Calculated properties

Task: estimate the DFT-r2SCAN result for CaZnTeO5 (space group C2/c).
Answer: electron eff. mass (4° off the (100) normal) 0.38 m₀, electron effective mass along [010] 0.39 m₀ and electron effective mass at 4° from the c axis 0.41 m₀

Q: What does DFT-r2SCAN give for CsRbGa2As2O7 (space group Imm2)?
A: The electron effective mass along [100] is 1.2 m₀, the electron effective mass along [010] is 1.3 m₀ and the electron effective mass along the c axis is 1.9 m₀.

Task: estimate the r²SCAN+U result for gallium molybdenum oxide (GaMoO3) (space group C2/c).
Answer: electron eff. mass (4° off the (100) normal) 0.42 m₀, electron effective mass along [010] 0.45 m₀ and electron effective mass at 4° from the c axis 0.47 m₀

Task: estimate the r²SCAN+rVV10 result for GeClF (space group P1).
Answer: electron effective mass at 9° from [1−1−1] 1.0 m₀, electron effective mass at 21° from [101] 1.9 m₀ and electron effective mass at 16° from [11−1] 2.6 m₀

Q: What does DFT-r2SCAN give for yttrium copper tungsten oxide (Y5CuW8O32) (space group C2)?
A: The electron effective mass along [010] is 1.6 m₀ and the electron effective mass along [100] is 2.2 m₀.

Q: What does r²SCAN+U give for scandium tungsten molybdenum oxide (ScWMoO6) (space group P-31c)?
A: The electron mass m* in the basal (ab) plane is 1.4 m₀ and the electron effective mass along the c axis is 1.5 m₀.

Q: What does r²SCAN+U give for lithium magnesium manganese bromide (Li2MgMnBr6) (space group R3)?
A: The electron mass m* in the basal (ab) plane is 3.4 m₀ and the electron effective mass along the c axis is 5.8 m₀.

Q: What does r²SCAN+U+rVV10 give for mercury manganese iodide (HgMnI2) (space group R-3m)?
A: The electron mass m* in the basal (ab) plane is 0.77 m₀.

Task: estimate the r²SCAN+rVV10 result for C10H6B2N4F4 (space group C2/m).
Answer: electron effective mass at 26° from the c axis 2.1 m₀, electron effective mass along [010] 6.2 m₀ and electron effective mass at 11° from [101] 8.9 m₀

Q: What does DFT-r2SCAN give for Gd5Ru2O12 (space group C2/m)?
A: The conduction-band effective mass at 4° from the a axis is 4.0 m₀, the electron effective mass along [010] is 17 m₀ and the electron effective mass at 4° from the normal to the ab plane is 19 m₀.

Q: What does r²SCAN+rVV10 give for cesium gallium titanium sulfide (Cs2GaTiS4) (space group Fddd)?
A: The electron effective mass along [100] is 6.8 m₀, the electron effective mass along [010] is 9.5 m₀ and the electron effective mass along the c axis is 20 m₀.

Q: What does DFT-r2SCAN give for NaBe2GaF8 (space group C2/m)?
A: The electron effective mass along [010] is 0.67 m₀, the electron eff. mass (4° off the (100) normal) is 0.73 m₀ and the electron effective mass at 4° from the c axis is 0.87 m₀.